DFT results

1. otherwise H-saturated 4H-SiC(0001), reaction H(g) + CH3* → CH4(g) (abstraction by a radical) at a surface Si atom, neighbouring Si atom carrying H, lateral cell area 0.98 nm²: HSE06-D3(BJ)//r2SCAN+rVV10 with a ωB97M-V cluster correction (remark: not checked against measurements) adsorption energy prior to reaction, negative for binding 0.01 eV, net reaction energy including product desorption, from separated reactants to separated products -0.63 eV, energy of the adsorbed products relative to the separated reactants, before desorption -0.75 eV, energy needed to release the adsorbed product into the gas phase 0.12 eV
2. α-cristobalite SiO2 cut along the (101) plane and hydroxylated to 4.9 Q³ Si–OH groups per nm², etch step (*O)Si(CH3)3 + HCl(g) → *OH + SiCl(CH3)3(g) (HCl breaking the last Si-O back bond), simulation cell of 1.63 nm²: RPBE//r2SCAN+rVV10 (remark: not checked against measurements) pre-reaction adsorption energy (negative = favorable) 0.30 eV, reaction energy ΔE_r (free reactants → free products) -0.16 eV, reaction energy before product desorption (relative to isolated reactants) -0.06 eV, energy required to desorb the volatile reaction product -0.10 eV
3. (0001) surface of β-Si3N4 covered by 6.0 NH2 and 6.0 NH per nm², reaction N-SiH3* + NH3 → N-SiH2(NH2)* + H2 (co-reactant's ligand exchange; following N-H* + SiH3(NiPr2) → N-SiH3* + HNiPr2; the grafted Si is bonded to one NH of the surface), A = 1.50 nm² per surface cell: ωB97M-V//r2SCAN+rVV10 (remark: not checked against measurements) adsorption energy prior to reaction, negative for binding -0.25 eV, net reaction energy including product desorption, from separated reactants to separated products -0.48 eV, energy of the adsorbed products relative to the separated reactants, before desorption -0.55 eV, energy needed to release the adsorbed product into the gas phase 0.07 eV
4. otherwise H-terminated Si(001)-(2×1) with rebonded SB steps, reaction GeH4(g) → GeH3* + H* (dissociative adsorption) at two neighbouring rebonded atoms at a step's foot (bare Si and bare Si), A = 4.73 nm² per surface cell: rev-vdW-DF2//r2SCAN+rVV10 (remark: not checked against measurements) adsorption energy prior to reaction, negative for binding -0.37 eV, product energy referenced to the separated reactants, at the energetically preferred site found -2.60 eV
5. Ge(111) surface with each topmost Ge atom bonded to one Cl atom, etch step (*Ge)3GeCl + H2O(g) → (*Ge)2GeCl(OH) + *GeH (H2O breaking the Ge-Ge back bond), simulation cell of 1.25 nm²: r2SCAN+rVV10 (remark: not checked against measurements) pre-reaction adsorption energy (negative = favorable) -0.15 eV, ΔE (separated reactants → product) 1.03 eV
6. clean Si(001)-2×1, reaction AsH3(g) → AsH2* + H* (dissociative adsorption) at neighbouring atoms of two dimers in one row (bare Ge and bare Ge), 2.36 nm² cell: r2SCAN+rVV10 (remark: not checked against measurements) adsorption energy prior to reaction, negative for binding -0.86 eV
7. hydroxylated monoclinic HfO2(-111), with 2.3 terminal OH and 2.3 bridging OH per nm², reaction OH* + EtSH → SEt* + H2O (surface group's replacement), 1.31 nm² cell: ωB97M-V//r2SCAN+rVV10 (remark: not checked against measurements) adsorption energy prior to reaction, negative for binding -1.10 eV, net reaction energy including product desorption, from separated reactants to separated products 0.06 eV, reaction energy at the most stable site found, from separated reactants to separated products -0.18 eV, energy of the adsorbed products relative to the separated reactants, before desorption -1.02 eV, energy needed to release the adsorbed product into the gas phase 1.07 eV
8. bare W(110) surface, reaction RuCp2 → Ru(C5H5)* + C5H5* (dissociative adsorption), A = 1.13 nm² per surface cell: rev-vdW-DF2//r2SCAN+rVV10 (remark: not checked against measurements) adsorption energy prior to reaction, negative for binding -0.91 eV, reaction energy ΔE, separated reactants → product -4.47 eV
9. 6-fold site of α-AlF3(01-12), ligand transfer F* + SiCl4 → Cl* + SiFCl3, which hands Cl to a top Al atom (originally bonded to 6 F), surface area of 1.92 nm² per cell: r2SCAN+rVV10 (remark: not checked against measurements) pre-reaction adsorption energy, negative for a bound state -0.69 eV, reaction energy ΔE = E(separated products) − E(separated reactants) -0.19 eV, ΔE from separated reactants to adsorbed products, prior to desorption -1.28 eV, energy of the desorbed gaseous product relative to its adsorbed state 1.09 eV
10. YF3 (010) surface, ligand transfer F* + AlCl(CH3)2 → CH3* + AlFCl(CH3), which hands CH3 to a top Y atom (originally bonded to 8 F), surface area of 1.66 nm² per cell: RPBE//r2SCAN+rVV10 (remark: not checked against measurements) pre-reaction adsorption energy, negative for a bound state -0.35 eV, reaction energy ΔE = E(separated products) − E(separated reactants) 1.06 eV, ΔE from separated reactants to adsorbed products, prior to desorption 0.19 eV, energy of the desorbed gaseous product relative to its adsorbed state 0.86 eV